compound  symmetry  case  theory  volume per atom [A^3/atom]
Ti₃Au₂In  P4/mmm  -  DFT-PBEsol  17.0
Sc₃S₂  R3̄m  under uniaxial strain of +1.2% in the [0001] direction  SevenNet-l3i5 (machine-learned potential)  19.4
La₃AuN₃  P4/mmm  -  DFT-PBEsol  17.9
ordered CdS₀.₆Se₀.₄  I4̄m2  -  PET-OMat-S (machine-learned potential)  27.6